PBE0 run on titanite-type CaAlSiO4F finished: computed electronic band gap = 8.0 eV
HSE06 run on Hf-Au-Al compound HfAuAl (space group #187), (11-20) facet, 6.6 Å slab finished: computed electronic band gap = 0.0 eV